Calculated properties

compound, symmetry, lab value, theory, remark, computed band-gap energy [eV]
YSBr, No. 59, -, HSE06, -, 3.85
Rb₂CuScBr₆, No. 225, -, HSE06, -, 3.55
TaSe₂Cl₂, No. 12, -, HSE06, -, 1.15
Tl3HgBr5, I4/mcm, -, r2SCAN+rVV10, -, 2.02
Zr₃Po₃Cl₁₄, No. 3, -, HSE06+D3, -, 1.73
KScTe₂, No. 166, -, HSE06, -, 1.61
Sr2(O2)(OH)2, C2/m, -, HSE06, -, 4.79
Lu2Se2ClF, Cmcm, -, HSE06, -, 3.24
CaZrO₃, No. 161, -, HSE06, -, 6.07
jagüéite (Cu₂Pd₃Se₄), -, -, r2SCAN, -, 0.00
ellisite (Tl₃AsS₃), -, -, r2SCAN, -, 1.34
SmTaO₄, No. 14, SmTaO4 (monoclinic): optical gap = 3.68 eV (diffuse reflectance), HSE06, 4f levels left out, 5.28
PbZnTe2, P3m1, -, HSE06, -, 1.26
InF₃, No. 167, band gap = 8.2 eV, HSE06, -, 6.51
La₂UO₆, No. 164, -, HSE06, -, 3.09
MgBe2P2, P-3m1, -, LAK, -, 1.26